Q: What does DFT (LDA) give for ordered Cu$_{2}$CdSi$_{0.5}$Ge$_{0.5}$Se$_{2}$Te$_{2}$ (space group P1) (remark: doubtful: it includes the strain energy of another functional's geometry)?
A: The formation energy referenced to the C2 phases of Cu$_{2}$CdSiSe$_{2}$Te$_{2}$ and Cu$_{2}$CdGeSe$_{2}$Te$_{2}$ is 1.119 meV/atom.